DFT results

r²SCAN gives V3FeAs4 (space group Pm) a largest spin moment within a sphere of 2.63 μB. r²SCAN gives Co6NiP4 (space group P-6m2) a largest spin moment within a sphere of 0.58 μB. r²SCAN gives Y₃FeGa₃Ge₂ (space group No. 189) a largest spin moment within a sphere of 2.14 μB. r²SCAN gives scheelite gadolinium niobate a largest spin moment within a sphere of 6.89 μB. r2SCAN+U gives CaNiAs₂O₇ (space group No. 14) a largest spin moment within a sphere of 1.70 μB and a best other order less best altermagnet of -1.6 meV per magnetic atom. r2SCAN+U predicts that Na2Fe(SO4)2·2H2O (space group P21/c) has a largest spin moment within a sphere of 3.50 μB and a best other order less best altermagnet of -2.1 meV per magnetic atom. r²SCAN gives Ba₂Mn₃Bi₂O₂ (space group No. 139) a largest spin moment within a sphere of 4.20 μB. r2SCAN+U predicts that CaFeO₂Cl (space group No. 12) has a largest spin moment within a sphere of 3.81 μB. r²SCAN predicts that ZrMn₂CP (space group No. 63) has a largest spin moment within a sphere of 2.02 μB and a best other order less best altermagnet of -49 meV per magnetic atom. r²SCAN gives MgCoP (space group No. 62) a largest spin moment within a sphere of 0.53 μB, a mean spin splitting in the top 1 eV of filled states of 0.060 eV, a mean spin splitting in the bottom 1 eV of empty states of 0.053 eV, a largest spin polarisation of a current of 5 % and a best other order less best altermagnet of 3.0 meV per magnetic atom. r²SCAN predicts that stannite-type CFTSe has a largest spin moment within a sphere of 3.29 μB. r2SCAN+U gives SrFe2F6 (space group C2/m) a largest spin moment within a sphere of 3.42 μB. r²SCAN gives CaFeAgP (space group No. 129) a largest spin moment within a sphere of 2.40 μB. r²SCAN predicts that Ag₂O(SeO₄) (space group No. 58) has a largest spin moment within a sphere of 0.20 μB. r²SCAN predicts that GdCo2B2C (space group I4/mmm) has a largest spin moment within a sphere of 6.91 μB. r²SCAN predicts that Sr₂Ru₃O₈ (space group No. 12) has a largest spin moment within a sphere of 1.05 μB.